With r²SCAN+rVV10, we obtain for a S_i center in GaGe2Sb [I-42d, no. 122] a relaxation volume of one S interstitial of 23.9 Å³ and a M_tot(host cell + one S atom) − M_tot(host cell) of 0.00 μB.
With r²SCAN, we obtain for a S_i center in pyrite-type NiP2 (remark: with one P atom pushed out of its site) a relaxation volume of one S interstitial of 22.2 Å³.